{"compound": "Ti5GeSb2", "space_group": "I4/mcm", "method": "r²SCAN+D3(BJ)-ATM", "density of states within about 0.4 eV of the Fermi energy [states/eV per atom]": 0.800}
{"compound": "V₅Ir", "space_group": "Cmmm, no. 65", "system": "(100) face, 8.5 Å thick layer", "method": "HSE", "calculated band gap [eV]": 0.00}
{"compound": "LaZrCo₁₀", "space_group": "Pmmm, no. 47", "system": "neutral H interstitial (Hᵢ), 24 atoms/cell", "method": "GGA-PBEsol", "density of states within about 0.4 eV of the Fermi energy [states/eV per atom]": 1.370, "spin polarisation near the Fermi level [%]": -60.24, "total magnetization of the cell [μB]": 25.77, "maximum local spin moment [μB]": 1.535}
{"compound": "Sr3CaRu2O9", "space_group": "P21/c", "system": "Zr substituting for Sr (site 3 of 3), 1 in 12", "method": "r²SCAN+D3(BJ)", "remark": "not the ground state; doubtful: it includes the strain energy of another functional's geometry", "energy of substitution [eV]": -1.44}
{"compound": "Mn₂Fe₂Co", "space_group": "Fmmm, no. 69", "system": "(010) face, 3.9 Å thick layer", "method": "r²SCAN", "remark": "doubtful", "vacuum work function [eV]": 4.29}
{"compound": "BaCu2O3", "space_group": "Cmmm", "system": "neutral O vacancy (3-fold site), 36-atom cell", "method": "SOGGA11", "density of states within about 0.4 eV of the Fermi energy [states/eV per atom]": 0.301}
{"compound": "InCrS3", "system": "P substituting for S (next to 1 Cr and 2 In) in a sheet, 1 in 12", "method": "MS0", "remark": "doubtful", "vacuum work function [eV]": 6.15}
{"compound": "Co₆BGe₂", "space_group": "P6̄2m, no. 189", "system": "neutral antisite Co on the Ge sublattice (CoGe), 27 atoms per supercell, pure elements as reference", "method": "MACE-MPA-0 (machine-learned potential)", "energy of formation [eV]": 0.73}
{"compound": "Hg₂Zn₃Se₃Te₂", "space_group": "Cm, no. 8", "system": "(010) face, 4.2 Å thick layer", "method": "GGA-PBEsol", "conduction band minimum below the vacuum level [eV]": 3.67}
{"compound": "Ba5Ga2Bi5", "space_group": "C2/m", "system": "(110) surface, 4.5 Å film", "method": "r²SCAN", "density of states within about 0.2 eV of the Fermi energy [states/eV per atom]": 0.416}
{"compound": "WAl5", "space_group": "P6322", "system": "Fe substituting for W, 1 in 6", "method": "HSE", "density of states within about 0.4 eV of the Fermi energy [states/eV per atom]": 0.178}
{"compound": "MnCoPd6", "space_group": "P4/mmm", "system": "neutral O interstitial, 32-atom cell", "method": "r²SCAN", "remark": "doubtful", "total magnetization of the cell [μB]": 32.36}
{"compound": "Mg₂NiAg", "space_group": "Fm3̄m, no. 225", "system": "(110) face, 8.9 Å thick layer", "method": "HSE", "density of states within about 0.2 eV of the Fermi energy [states/eV per atom]": 0.341}
{"compound": "RaB2PbO6", "space_group": "R-3", "system": "neutral Cu interstitial, 30-atom cell, from the pure elements", "method": "GGA-PBEsol", "energy of formation [eV]": 1.46}
{"compound": "orthorhombic BeSiN2", "space_group": "Pna21", "system": "V substituting for Si, 1 in 8", "method": "HSE", "lattice constant a [Å]": 5.012, "lattice parameter b [Å]": 5.753, "c-axis lattice parameter [Å]": 4.671, "average of the 4 shortest interatomic distances from the doping site [Å]": 1.853, "change in average atomic volume [%]": 1.639}
{"compound": "Hf₂ZrN₂", "space_group": "R3m, no. 160", "system": "(112̄0) face, 8.0 Å thick layer", "method": "HSE12s", "remark": "doubtful: it includes the strain energy of another functional's geometry", "surface energy per unit area [J m⁻²]": 2.38}